Simulation summary

| Formula | System | Functional | Remark | Arrhenius activation energy of desorption of the gaseous product (250 °C) [eV] | Log10 of the prefactor of desorption of the gaseous product in s⁻¹ (250 °C) | Log10 of the rate constant of desorption of the gaseous product in s⁻¹ (250 °C) |
|---|---|---|---|---|---|---|
| methylated a-SiO2 (SiOCH model) with 2.8 Si-CH3 and 1.4 OH per nm² | reaction O-H* + Hf(NMe2)4 → O-Hf(NMe2)3* + HNMe2 (Hf(NMe2)4 = tetrakis(dimethylamido)hafnium) at a full inhibitor layer of (dimethylamino)trimethylsilane (bound by SiMe3(NMe2) + H* → SiC3H9* + C2H7N; 0.7 per nm²), at a gas pressure of 10 Pa, in a 1.45 nm² simulation cell | transition-state theory on r²SCAN+rVV10 | not checked against measurements; one patch of a glass that a learned potential made; the slab may have a lower form; with estimated vibrations | 0.53 | 17.7 | 12.6 |
| a-Si3N4 with an areal density of 4.3 per nm² for NH2 and 4.3 per nm² for NH | reaction N-H* + HfCp2Me2 → N-Hf(C5H5)2Me* + CH4 (HfCp2Me2 = bis(cyclopentadienyl)dimethylhafnium), at a gas pressure of 10 Pa, in a 1.16 nm² simulation cell | transition-state theory on r²SCAN+rVV10 | not checked against measurements; its edge-sharing tetrahedra may be unusually reactive; one patch of a glass that a learned potential made; the slab has a lower form | 0.09 | 13.5 | 12.7 |